formula & theory & remark & reaction energy (each species adsorbed separately) [eV] \\
\hline
SiBr2CH3(a) → CH3(a) + SiBr2(a) at the Si-terminated TaSi2(10-12) surface & r²SCAN+rVV10//rev-vdW-DF2 & not checked against measurements & 0.06 \\
cleavage of chlorine from surface-bound Ti(CH3)Cl2, with Ti(CH3)Cl and Cl both staying adsorbed, on C54-TiSi2(111) terminated by silicon & RPBE//rev-vdW-DF2 & this method puts whole depositions too far uphill; a pose that displaces a surface atom is lower & -0.20 \\